Relaxed structures from a DFT study of In on Al's site at the Al core of the 90° Shockley partial in AlAs (F-43m)

They can include metastable forms and reference structures, such as a clean host or a free molecule. Learned potentials proposed many of the starting structures, and made any amorphous part.

The defect in the dipole's cell (Al287As288In, charge +3, net moment 1 μB), relaxed in r2SCAN:
576
Lattice="19.6482 -19.728 0.0167 22.0094 19.728 -0.0284 0 0 16.0645" pbc="T T T"
As 20.439 -16.855 0.017
Al 22.73 -16.018 0.023
As 15.682 -13.565 0.016
As 22.631 -13.559 0.014
Al 18.006 -12.741 0.015
Al 24.912 -12.689 0.007
As 10.988 -10.28 0.027
As 17.978 -10.275 0.009
As 24.895 -10.243 0.003
Al 13.323 -9.452 0.006
Al 20.3 -9.455 0.007
As 20.34 -6.99 0.001
As 27.226 -6.984 0.001
Al 22.66 -6.16 -0.001
Al 29.538 -6.203 0.022
Al 8.616 -6.144 0.02
As 36.284 -3.794 -0.006
As 8.534 -3.674 0.021
As 29.606 -3.739 0.017
Al 3.823 -2.867 0.018
Al 1.116 0.419 0.022
Al 8.002 0.424 0.031
As 35.478 2.828 0.013
As 21.187 2.878 -0.011
Al 23.525 3.721 -0.01
Al 37.804 3.701 -0.009
As 30.649 6.111 0.041
As 16.732 6.195 0
As 23.632 6.176 -0.002
Al 19.046 7.002 -0.004
Al 25.966 6.99 0.006
Al 32.988 6.957 0.008
As 12.156 9.443 -0.008
As 19.062 9.45 0.005
As 26 9.453 0.003
Al 14.46 10.234 0.028
Al 21.368 10.283 -0.003
Al 28.329 10.272 0.016
As 21.327 12.742 -0.006
As 28.305 12.743 -0.001
Al 16.726 13.489 -0.002
Al 23.636 13.566 -0.008
As 23.523 16.026 -0.019
Al 18.892 16.83 -0.019
As 3.466 -0.418 0.085
Al 30.635 3.63 0.101
As 14.433 12.674 0.075
Al 31.925 -3.014 0.232
As 32.483 -0.608 0.747
As 34.784 -0.617 1.752
As 12.232 -3.615 1.886
As 28.848 -0.469 1.939
Al 24.374 0.434 1.929
In 11.065 0.625 1.858
As 16.984 -16.847 2.019
Al 19.295 -16.017 2.025
As 19.175 -13.56 2.021
As 26.061 -13.516 1.999
Al 14.478 -12.776 2.024
Al 21.482 -12.735 2.02
As 14.476 -10.292 2.018
As 21.451 -10.277 2.013
As 28.33 -10.246 2
Al 16.812 -9.465 2.019
Al 30.648 -9.503 2.01
Al 9.824 -9.428 2.039
Al 23.754 -9.443 2.013
As 30.643 -7.075 2.015
As 16.858 -6.99 2.018
As 23.787 -6.986 2.006
As 9.833 -6.93 2.028
Al 19.197 -6.173 2.01
Al 26.095 -6.173 2.005
Al 12.181 -6.115 1.967
As 5.047 -3.669 2.033
As 19.332 -3.706 2.009
As 26.194 -3.713 1.996
Al 35.155 -3.047 2.02
Al 14.654 -2.889 1.966
Al 21.675 -2.864 1.997
Al 28.503 -2.926 2.015
As 15.102 -0.428 2.015
As 22.017 -0.413 1.976
Al 17.484 0.429 1.992
Al 39.336 0.43 1.976
As 4.232 2.872 2.009
As 17.736 2.876 1.997
As 24.687 2.881 1.988
As 10.911 3.177 1.98
Al 34.2 3.578 2.023
Al 20.065 3.713 1.996
Al 27.059 3.682 2.001
Al 6.48 3.771 1.979
Al 13.241 3.831 2.034
As 27.136 6.149 2.009
As 34.149 6.074 2.007
As 20.168 6.166 2.005
As 13.293 6.25 2.003
Al 15.608 7.009 2.015
Al 22.486 7.004 2.005
Al 8.691 7.053 1.967
As 15.613 9.443 2.031
As 29.51 9.438 2.025
As 22.521 9.464 2.007
Al 17.914 10.262 2.015
Al 24.841 10.29 2.009
As 17.873 12.711 2.016
As 24.816 12.756 2.003
Al 20.164 13.551 2.004
Al 27.137 13.588 2.009
As 20.048 16.008 1.99
Al 22.336 16.849 1.988
As 22.013 19.304 1.996
Al 32.936 -6.298 2.124
Al 7.37 -2.805 2.061
Al 4.671 0.434 2.059
Al 29.484 6.952 2.053
As 7.091 -0.34 2.172
As 31.765 2.782 2.156
As 32.894 -3.865 2.268
Al 31.08 0.413 2.477
As 38.127 -0.425 3.923
Al 27.701 0.42 3.895
Al 35.746 0.415 3.889
As 20.451 -16.854 4.031
Al 22.745 -16.02 4.038
As 15.679 -13.574 4.027
As 22.63 -13.566 4.028
Al 18.004 -12.747 4.026
Al 24.919 -12.73 4.024
As 10.99 -10.29 4.04
As 17.98 -10.284 4.022
As 24.882 -10.282 4.019
Al 20.301 -9.46 4.02
Al 27.178 -9.473 4.013
Al 13.316 -9.431 4.02
As 20.344 -6.997 4.013
As 27.182 -7.038 4.014
As 13.338 -6.935 4.002
Al 29.499 -6.328 4.023
Al 22.659 -6.163 4.012
Al 8.675 -6.054 4.043
Al 15.693 -6.145 4.017
As 29.492 -3.911 4.006
As 36.291 -3.77 4.049
As 15.791 -3.66 4.014
As 22.786 -3.702 4.003
Al 3.806 -2.872 4.032
Al 11.161 -2.9 3.983
Al 18.183 -2.873 4.007
Al 25.105 -2.873 4.001
As 11.879 -0.528 4.008
As 3.494 -0.415 4.033
As 18.523 -0.419 4.027
As 25.396 -0.418 3.97
Al 1.152 0.424 4.008
Al 20.896 0.427 3.994
As 28.209 2.841 4.031
As 14.328 2.897 4
As 21.189 2.876 4.001
As 35.456 2.855 4.011
As 7.546 3.023 4.024
Al 16.64 3.719 4.012
Al 23.531 3.714 3.997
Al 37.799 3.694 3.991
Al 9.793 3.904 4.045
As 16.721 6.164 4.02
As 23.64 6.175 4.008
As 9.835 6.317 3.99
Al 32.99 6.946 4.022
Al 19.032 6.987 4.014
Al 25.974 6.998 4.014
Al 12.149 7.05 4.012
As 19.057 9.438 4.018
As 12.151 9.476 4.017
As 26.018 9.469 4.014
Al 14.468 10.225 4.048
Al 21.361 10.276 4.015
Al 28.349 10.304 4.025
As 21.323 12.734 4.011
As 28.354 12.793 4.014
Al 16.728 13.504 4.033
Al 23.63 13.561 4.009
As 23.513 16.02 3.998
Al 18.889 16.851 3.988
As 8.697 -3.529 4.052
Al 14.109 0.46 4.07
As 30.645 6.104 4.085
As 14.452 12.654 4.091
Al 30.622 3.623 4.152
Al 31.704 -3.039 4.27
Al 8.053 0.636 4.287
As 31.188 -0.622 4.804
Al 10.355 0.647 5.486
As 28.876 -0.615 5.776
As 34.813 -0.481 5.929
Al 39.314 0.419 5.939
As 16.964 -16.857 6.029
Al 19.282 -16.028 6.036
As 19.166 -13.57 6.036
Al 14.514 -12.738 6.036
Al 21.475 -12.744 6.036
As 14.493 -10.266 6.024
As 21.443 -10.286 6.03
As 28.329 -10.235 6.031
Al 16.825 -9.452 6.026
Al 23.745 -9.454 6.024
Al 30.644 -9.482 6.046
Al 9.826 -9.432 6.049
As 16.866 -6.982 6.013
As 23.773 -7.001 6.022
As 9.838 -6.935 6.047
Al 19.203 -6.17 6.017
Al 26.081 -6.203 6.024
Al 12.19 -6.127 6.042
As 26.156 -3.753 6.018
As 5.015 -3.704 6.034
As 19.335 -3.706 6.005
Al 28.467 -3.033 6.003
Al 21.677 -2.865 6.01
Al 35.132 -2.943 6.039
Al 7.323 -2.83 6.047
As 22.009 -0.414 6
Al 24.341 0.445 5.99
As 4.215 2.877 6.042
As 17.74 2.87 6.018
As 24.668 2.89 6.012
As 10.961 2.981 5.961
Al 20.067 3.708 6.013
Al 27.028 3.705 6.015
Al 13.235 3.786 5.989
As 13.286 6.216 6.005
As 20.169 6.163 6.02
As 27.126 6.166 6.028
As 34.197 6.153 6.029
Al 15.597 6.996 6.029
Al 22.487 6.996 6.017
Al 8.689 7.063 6.012
As 22.519 9.455 6.021
As 29.506 9.453 6.04
Al 17.914 10.248 6.028
Al 24.838 10.277 6.022
As 17.883 12.695 6.029
As 24.805 12.74 6.016
Al 20.166 13.557 6.017
Al 27.123 13.564 6.018
As 20.048 16.018 6
Al 22.337 16.857 6.003
As 22.025 19.315 5.978
As 26.056 -13.509 6.051
As 30.642 -7.049 6.052
Al 32.946 -6.289 6.111
As 12.255 -3.637 6.06
Al 14.66 -2.849 6.056
As 6.816 -0.411 6.137
As 15.035 -0.387 6.148
Al 4.514 0.423 6.086
Al 17.42 0.427 6.057
Al 34.278 3.689 6.054
Al 6.468 3.775 6.056
Al 29.471 6.974 6.068
As 15.611 9.434 6.053
As 32.912 -3.852 6.198
As 31.944 2.832 6.175
Al 32.599 0.455 6.49
As 10.319 -0.403 7.768
As 25.552 -0.411 7.938
Al 27.94 0.425 7.908
Al 35.972 0.395 7.889
As 20.434 -16.856 8.049
As 15.682 -13.567 8.047
As 22.627 -13.558 8.047
Al 18.006 -12.742 8.045
Al 24.907 -12.686 8.042
As 17.978 -10.277 8.037
As 24.892 -10.24 8.037
Al 13.326 -9.461 8.041
Al 20.3 -9.456 8.037
Al 27.195 -9.426 8.036
As 13.373 -6.985 8.025
As 20.341 -6.991 8.029
As 27.225 -6.978 8.037
Al 15.719 -6.176 8.029
Al 22.659 -6.159 8.029
As 36.284 -3.793 8.026
As 15.854 -3.709 8.02
As 22.791 -3.694 8.02
As 29.606 -3.738 8.049
Al 18.218 -2.885 8.022
Al 25.115 -2.856 8.017
Al 10.855 -2.833 7.968
As 18.586 -0.438 8.01
As 38.279 -0.435 7.98
Al 20.91 0.429 8.004
As 35.478 2.827 8.045
As 7.626 2.895 8.033
As 21.194 2.878 8.02
As 28.238 2.863 8.002
As 14.355 3.036 8.02
Al 23.529 3.721 8.021
Al 37.804 3.7 8.023
Al 9.858 3.814 7.97
Al 16.681 3.762 8.025
As 9.847 6.244 7.998
As 16.741 6.197 8.035
As 23.634 6.177 8.029
Al 12.15 7.018 8.015
Al 19.048 7.006 8.03
Al 25.967 6.99 8.038
Al 32.988 6.956 8.04
As 12.154 9.446 8.024
As 19.065 9.454 8.038
As 26.001 9.454 8.035
Al 21.369 10.285 8.03
Al 28.329 10.273 8.048
As 21.327 12.743 8.027
As 28.305 12.743 8.033
Al 16.726 13.49 8.031
Al 23.635 13.566 8.025
As 23.52 16.025 8.014
Al 18.893 16.83 8.012
Al 22.724 -16.017 8.058
As 10.989 -10.282 8.06
Al 29.538 -6.202 8.054
Al 8.615 -6.142 8.056
As 8.531 -3.672 8.06
Al 3.818 -2.868 8.052
As 3.46 -0.419 8.112
Al 1.113 0.418 8.051
Al 7.963 0.437 8.119
Al 30.635 3.63 8.132
As 30.649 6.111 8.073
Al 14.459 10.235 8.061
As 14.433 12.675 8.107
Al 14.075 0.641 8.18
Al 31.925 -3.014 8.264
As 32.483 -0.608 8.779
Al 11.523 0.66 9.579
As 34.785 -0.617 9.784
As 12.256 -3.611 9.912
As 26.057 -13.512 10.033
As 21.448 -10.275 10.045
As 28.33 -10.251 10.033
Al 16.814 -9.469 10.049
Al 30.646 -9.502 10.043
Al 23.751 -9.44 10.046
As 30.643 -7.074 10.048
As 16.863 -6.996 10.044
As 23.785 -6.984 10.039
Al 19.2 -6.176 10.04
Al 26.092 -6.168 10.039
Al 12.189 -6.107 9.997
As 19.339 -3.71 10.035
As 26.192 -3.708 10.029
Al 14.682 -2.864 10
Al 21.68 -2.864 10.026
Al 28.502 -2.925 10.047
As 28.846 -0.468 9.971
As 15.207 -0.434 10.043
As 22.036 -0.413 9.998
Al 17.524 0.427 10.014
Al 24.385 0.435 9.957
Al 39.335 0.43 10.008
As 4.224 2.871 10.042
As 17.758 2.876 10.028
As 24.691 2.883 10.02
As 10.959 2.994 9.985
Al 20.075 3.715 10.029
Al 27.062 3.684 10.033
Al 6.47 3.774 10.012
Al 13.23 3.842 10.027
As 34.149 6.073 10.039
As 20.175 6.168 10.037
As 27.138 6.151 10.042
As 13.292 6.26 10.039
Al 8.693 7.045 9.998
Al 15.608 7.009 10.044
Al 22.49 7.006 10.038
As 22.522 9.465 10.039
Al 17.913 10.263 10.046
Al 24.842 10.289 10.042
As 17.873 12.713 10.049
As 24.815 12.754 10.036
Al 20.164 13.551 10.036
Al 27.134 13.586 10.042
As 20.047 16.008 10.023
Al 22.333 16.849 10.021
As 22.012 19.304 10.028
As 16.982 -16.848 10.052
Al 19.292 -16.017 10.058
As 19.173 -13.56 10.053
Al 14.48 -12.781 10.058
Al 21.479 -12.734 10.053
As 14.479 -10.298 10.053
Al 9.826 -9.423 10.071
As 9.84 -6.925 10.06
As 5.039 -3.675 10.066
Al 35.155 -3.047 10.052
Al 7.358 -2.804 10.098
Al 4.644 0.429 10.099
Al 34.2 3.577 10.056
Al 29.486 6.954 10.085
As 15.614 9.444 10.063
As 29.513 9.441 10.057
Al 32.936 -6.298 10.157
As 7.036 -0.35 10.225
As 31.764 2.781 10.188
As 32.894 -3.865 10.301
Al 31.079 0.413 10.509
As 11.84 -0.419 11.777
Al 27.701 0.421 11.929
Al 35.746 0.415 11.922
Al 27.176 -9.471 12.042
As 20.343 -6.997 12.047
As 27.181 -7.036 12.046
As 13.343 -6.937 12.03
Al 15.702 -6.159 12.045
Al 22.659 -6.161 12.045
As 29.491 -3.911 12.038
As 15.812 -3.681 12.037
As 22.786 -3.7 12.037
Al 18.2 -2.878 12.037
Al 25.105 -2.869 12.035
Al 11.181 -2.813 11.971
As 18.59 -0.43 12.035
As 25.396 -0.415 12.006
As 38.128 -0.425 11.956
Al 1.142 0.423 12.045
Al 14.105 0.448 12.017
Al 20.938 0.428 12.023
As 14.335 2.894 11.997
As 21.2 2.879 12.035
As 35.455 2.855 12.044
As 7.552 3.019 12.043
Al 16.641 3.718 12.028
Al 23.538 3.717 12.03
Al 37.799 3.693 12.025
Al 9.823 3.844 12.013
As 16.725 6.164 12.048
As 23.645 6.178 12.041
As 9.846 6.272 11.999
Al 12.145 7.05 12.039
Al 19.034 6.988 12.043
Al 25.978 7.001 12.046
As 19.057 9.438 12.049
As 12.148 9.475 12.05
As 26.021 9.473 12.046
Al 21.361 10.276 12.047
As 21.322 12.733 12.043
As 28.361 12.8 12.045
Al 23.628 13.559 12.041
As 23.509 16.017 12.031
Al 18.889 16.851 12.021
As 20.447 -16.854 12.065
Al 22.74 -16.019 12.07
As 15.679 -13.575 12.061
As 22.627 -13.565 12.061
Al 18.004 -12.748 12.06
Al 24.916 -12.729 12.055
As 10.991 -10.289 12.071
As 17.98 -10.284 12.055
As 24.88 -10.281 12.051
Al 20.3 -9.46 12.053
Al 13.317 -9.432 12.051
Al 29.498 -6.328 12.055
Al 8.683 -6.037 12.071
As 36.29 -3.77 12.082
As 8.714 -3.51 12.075
Al 3.801 -2.875 12.064
As 3.477 -0.419 12.075
As 28.21 2.842 12.064
As 30.646 6.105 12.117
Al 32.99 6.946 12.054
Al 14.466 10.223 12.078
Al 28.353 10.309 12.057
As 14.451 12.653 12.123
Al 16.727 13.504 12.065
Al 30.622 3.624 12.185
Al 31.703 -3.039 12.302
Al 8.032 0.624 12.305
As 31.187 -0.621 12.836
Al 10.372 0.685 13.371
As 28.875 -0.614 13.81
As 16.868 -6.985 14.049
As 19.339 -3.706 14.043
Al 28.467 -3.033 14.036
Al 21.681 -2.864 14.046
As 34.813 -0.481 13.961
As 15.119 -0.439 14.045
As 22.016 -0.414 14.046
Al 17.495 0.424 14.04
Al 24.346 0.446 14.03
Al 39.311 0.418 13.975
As 17.738 2.874 14.043
As 24.67 2.892 14.048
As 10.961 2.988 13.982
Al 20.07 3.71 14.043
Al 27.03 3.706 14.049
Al 13.23 3.785 13.964
As 13.288 6.214 14.032
Al 22.489 6.997 14.049
Al 8.693 7.052 14.013
As 24.805 12.739 14.048
Al 20.166 13.556 14.049
Al 27.124 13.563 14.047
As 20.047 16.017 14.033
Al 22.336 16.856 14.037
As 22.021 19.314 14.016
As 16.963 -16.857 14.063
Al 19.281 -16.028 14.07
As 19.166 -13.569 14.071
As 26.058 -13.512 14.078
Al 14.514 -12.737 14.069
Al 21.475 -12.744 14.07
As 14.493 -10.264 14.058
As 21.442 -10.285 14.064
As 28.331 -10.243 14.051
Al 16.826 -9.454 14.061
Al 23.745 -9.453 14.057
Al 30.644 -9.483 14.077
Al 9.827 -9.426 14.079
As 30.641 -7.05 14.085
As 23.772 -7 14.056
As 9.841 -6.928 14.075
Al 32.945 -6.29 14.143
Al 19.204 -6.171 14.053
Al 26.08 -6.202 14.056
Al 12.189 -6.109 14.055
As 26.155 -3.752 14.051
As 5.017 -3.705 14.063
As 12.255 -3.608 14.054
Al 14.672 -2.895 14.072
Al 35.131 -2.944 14.071
Al 7.328 -2.835 14.067
Al 4.51 0.423 14.121
As 4.22 2.877 14.07
Al 34.278 3.69 14.087
Al 6.475 3.773 14.073
As 20.17 6.164 14.05
As 27.128 6.168 14.061
As 34.197 6.154 14.062
Al 15.597 6.997 14.052
Al 29.473 6.977 14.1
As 15.611 9.433 14.083
As 22.519 9.455 14.053
As 29.508 9.456 14.072
Al 17.914 10.248 14.058
Al 24.839 10.277 14.054
As 17.882 12.694 14.061
As 32.912 -3.853 14.23
As 6.807 -0.421 14.16
As 31.944 2.832 14.208
Al 32.599 0.455 14.522
As 10.404 -0.418 15.671
Al 27.94 0.424 15.943
Al 35.971 0.395 15.922
As 13.365 -6.971 16.049
Al 10.861 -2.849 15.98
As 25.551 -0.412 15.979
As 38.277 -0.435 16.014
Al 20.901 0.429 16.045
As 28.239 2.862 16.036
As 14.314 3.04 16.04
Al 9.829 3.848 15.963
As 9.84 6.27 16.017
Al 12.152 7.014 16.042
Al 27.198 -9.432 16.06
Al 15.716 -6.18 16.064
As 15.851 -3.71 16.058
As 22.791 -3.694 16.057
Al 18.218 -2.886 16.056
Al 25.115 -2.857 16.052
As 18.565 -0.434 16.053
Al 14.474 0.669 16.05
As 7.625 2.883 16.055
Al 16.675 3.762 16.052
